DFT results

Calculations on gaseous SiH3NHSiH2 with ωB97M-V//ωB97X-D3(BJ) (remark: not checked against measurements) yield an adiabatic electron affinity of 1.45 eV.

With B2GP-PLYP-D3(BJ)//ωB97X-D3(BJ), we obtain for gaseous SbBr2 (name: antimony dibromide) (remark: not checked against measurements; a ground state's spin is unsure) an adiabatic electron affinity of 1.95 eV and an anion vertical detachment energy of 3.44 eV.

With B2GP-PLYP-D3(BJ)//ωB97X-D3(BJ), we obtain for gaseous Mo(CO)(CNMe) (name: carbonyl(methyl isocyanide)molybdenum) (remark: not checked against measurements; a ground state's spin is unsure; spin-contaminated) an adiabatic electron affinity of 1.12 eV.

Calculations on gaseous (CF3)2CFCO with ωB97M-V//ωB97X-D3(BJ) (remark: not checked against measurements) yield an adiabatic electron affinity (the anion is in loosely held pieces) of 2.65 eV.

Calculations on gaseous Co(CO)2 (name: dicarbonylcobalt) with ωB97M-V//ωB97X-D3(BJ) (remark: not checked against measurements; the double hybrid and the other functionals disagree; a ground state's spin is unsure; spin-contaminated) yield an adiabatic electron affinity of 0.69 eV and an anion vertical detachment energy of 0.84 eV.

Calculations on gaseous NHtBu (name: tert-butylaminyl radical) with B2GP-PLYP-D3(BJ)//ωB97X-D3(BJ) yield an adiabatic electron affinity of 0.73 eV.

With PBE0-D3(BJ)//ωB97X-D3(BJ), we obtain for gaseous AlCl2(dmp) (name: dichloro(3-dimethylaminopropyl)aluminium) (remark: not checked against measurements; the ion is at best metastable; a dipole-bound anion wouldn't show in this basis) an adiabatic electron affinity of -0.45 eV.

With CCSD(T)//ωB97X-D3(BJ), we obtain for gaseous BHCl2 (name: dichloroborane) (remark: not checked against measurements) an adiabatic electron affinity of 0.22 eV and an anion vertical detachment energy of 1.20 eV.

Calculations on gaseous FeI(CO)3 (name: tricarbonyliodoiron) with B2GP-PLYP-D3(BJ)//ωB97X-D3(BJ) (remark: not checked against measurements; a ground state's spin is unsure; spin-contaminated) yield an adiabatic electron affinity of 2.10 eV.

With B2GP-PLYP-D3(BJ)//ωB97X-D3(BJ), we obtain for gaseous CH2FCF3 (name: 1,1,1,2-tetrafluoroethane) (remark: not checked against measurements; the ion is at best metastable) an adiabatic electron affinity (the anion is much stretched) of -0.56 eV and an anion vertical detachment energy (the anion is much stretched) of 2.67 eV.

Calculations on gaseous AlMe3(OH2) (name: aquatrimethylaluminium) with ωB97M-V//ωB97X-D3(BJ) (remark: not checked against measurements; more diffuse functions might bind the anion more) yield an adiabatic electron affinity of 0.09 eV and an anion vertical detachment energy of 0.17 eV.

With ωB97M-V//ωB97X-D3(BJ), we obtain for gaseous CH3SS (remark: not checked against measurements) an adiabatic electron affinity of 1.70 eV.

With ωB97M-V//ωB97X-D3(BJ), we obtain for gaseous CH2=CHCN (name: acrylonitrile) (remark: more diffuse functions might bind the anion more; the ion is at best metastable; a dipole-bound anion wouldn't show in this basis) an adiabatic electron affinity of -0.02 eV.

Calculations on gaseous Pt(CO)(NCMe) (name: (acetonitrile)(carbonyl)platinum) with ωB97M-V//ωB97X-D3(BJ) (remark: not checked against measurements) yield an adiabatic electron affinity of 0.38 eV.

With CCSD(T)//ωB97X-D3(BJ), we obtain for gaseous SiF3(OSiH3) (name: trifluoro(siloxy)silane) (remark: not checked against measurements; the ion is at best metastable) an adiabatic electron affinity of -0.63 eV and an anion vertical detachment energy of 2.03 eV.

With PBE0-D3(BJ)//ωB97X-D3(BJ), we obtain for gaseous Se2 (name: diselenium) (remark: this method's mean absolute error is over its lab check's limit) an adiabatic electron affinity of 1.88 eV.

Calculations on gaseous Y(vinyl)2 (name: divinylyttrium) with ωB97M-V//ωB97X-D3(BJ) (remark: not checked against measurements) yield an adiabatic electron affinity of 0.70 eV.

With r2SCAN-D4//ωB97X-D3(BJ), we obtain for gaseous AlMe(PH3) (name: methyl(phosphine)aluminium) (remark: not checked against measurements; more diffuse functions might bind the anion more; the ion is at best metastable) an adiabatic electron affinity of 0.43 eV and an anion vertical detachment energy of 0.55 eV.

Calculations on gaseous ClO2 (name: chlorine dioxide) with B2GP-PLYP-D3(BJ)//ωB97X-D3(BJ) yield an adiabatic electron affinity of 2.03 eV.

Calculations on gaseous BHFCl (name: chlorofluoroborane) with B2GP-PLYP-D3(BJ)//ωB97X-D3(BJ) (remark: not checked against measurements; the ion is at best metastable) yield an adiabatic electron affinity of -0.32 eV and an anion vertical detachment energy of 0.86 eV.

Calculations on gaseous SiMe3(O2CH) (name: (formato)trimethylsilane) with B2GP-PLYP-D3(BJ)//ωB97X-D3(BJ) (remark: not checked against measurements; the ion is at best metastable) yield an adiabatic electron affinity of -0.98 eV and an anion vertical detachment energy of 1.29 eV.

Calculations on gaseous Mo(NH2)4 (name: tetraamidomolybdenum) with PBE0-D3(BJ)//ωB97X-D3(BJ) (remark: not checked against measurements; a ground state's spin is unsure) yield an adiabatic electron affinity of -0.09 eV and an anion vertical detachment energy of 0.55 eV.

With CCSD(T)//ωB97X-D3(BJ), we obtain for gaseous CF3OO (name: trifluoromethylperoxyl radical) an adiabatic electron affinity of 2.48 eV.

Calculations on gaseous CF2CFCF with ωB97M-V//ωB97X-D3(BJ) (remark: not checked against measurements) yield an adiabatic electron affinity of 1.49 eV.

Calculations on gaseous P (name: phosphorus atom) with ωB97M-V//ωB97X-D3(BJ) (remark: not checked against measurements) yield an adiabatic electron affinity of 0.78 eV.

With PBE0-D3(BJ)//ωB97X-D3(BJ), we obtain for gaseous BF2Br (name: bromodifluoroborane) (remark: not checked against measurements; the ion is at best metastable) an adiabatic electron affinity of 0.14 eV and an anion vertical detachment energy of 1.87 eV.

Calculations on gaseous LiH (name: lithium hydride) with r2SCAN-D4//ωB97X-D3(BJ) (remark: this method's mean absolute error is over its lab check's limit; more diffuse functions might bind the anion more) yield an adiabatic electron affinity of 0.40 eV.

With ωB97M-V//ωB97X-D3(BJ), we obtain for gaseous CF3CF2CFI (remark: not checked against measurements) an adiabatic electron affinity of 2.36 eV.

With ωB97M-V//ωB97X-D3(BJ), we obtain for gaseous Co(NO)(PF3) (name: nitrosyl(trifluorophosphine)cobalt) (remark: not checked against measurements; spin-contaminated) an adiabatic electron affinity of 1.63 eV.

Calculations on gaseous TiCl(NMe2) (name: chloro(dimethylamido)titanium) with B2GP-PLYP-D3(BJ)//ωB97X-D3(BJ) (remark: not checked against measurements; a ground state's spin is unsure; spin-contaminated) yield an adiabatic electron affinity of 0.54 eV and an anion vertical detachment energy of 0.59 eV.

Calculations on gaseous Ge(allyl) (name: (allyl)germanium) with ωB97M-V//ωB97X-D3(BJ) (remark: not checked against measurements) yield an adiabatic electron affinity of 0.63 eV.

With ωB97M-V//ωB97X-D3(BJ), we obtain for gaseous BO (name: boron monoxide) an adiabatic electron affinity of 2.66 eV.